First-principles data

In diffusion in bulk fcc Rh
functional: r2SCAN meta-GGA
remark: this method missed its lab check
migration barrier of the In_Rh–V_Rh complex: 1.88 eV